* bare Ru(0001), bis(cyclopentadienyl)ruthenium adsorbed on a full inhibitor layer of aniline (bound by aniline → C6H6N* + ½ H2; 1.9 per nm²), less one molecule per cell,, 1.57 nm² cell: r2SCAN+rVV10 minimum interatomic distance between C of the adsorbed molecule and Ru of the substrate surface 2.15 Å, shortest Ru–Ru distance between the molecule and the surface 2.56 Å, z(Ru, precursor) − z(top heavy atom, undisturbed layer) 0.1 Å, net Bader charge of the adsorbed molecule -0.45 e